Calculated properties

formula & symmetry & theory & formation energy [eV per atom] & measured \\
\hline
MoPtSi & P$\bar{6}$2m & PBE & -0.46 & - \\
Ta$_2$Ni$_3$Ge & P6$_3$/mmc & r2SCAN & -0.37 & - \\
α-gadolinium sesquisulfide & - & HSE06 & -2.28 & - \\
Rb$_4$Mg$_2$FeCl$_{11}$ & Amm2 & r2SCAN+U+rVV10 & -1.95 & - \\
Zn(OCN)2 & C2/m & rev-vdW-DF2 & -0.58 & - \\
gaspéite (nickel(II) carbonate) & - & PBE & -1.10 & formation enthalpy = -682.2 kJ/mol (298 K) \\
La$_2$Cu$_9$Zn$_8$ & R$\bar{3}$m & r2SCAN & -0.20 & - \\
Ba$_2$PdO$_2$Br$_2$ & I4/mmm & PBE & -1.84 & - \\